Calculated properties

| Compound | System | Theory | Remark | ¹⁴N isotropic hyperfine coupling constant [MHz] | Nitrogen-14 anisotropic hyperfine parameter (A∥ − a)/2 [MHz] | e²Qq/h (¹⁴N) [MHz] | Integrated spin magnetization in the atom's Voronoi volume [electrons] |
|---|---|---|---|---|---|---|---|
| β-Si3N4 | interstitial O atom, charge -1, spin 1/2, about Cs symmetry, nucleus: N with 3 Si at 1.70 to 1.77 Å, 2.52 Å from the atom with the most spin, mean of 2 alike | DD-PBE0 on HSE06 geometries | this charge is never the stable one | -1.35 | 0.30 | -2.58 | -0.001 |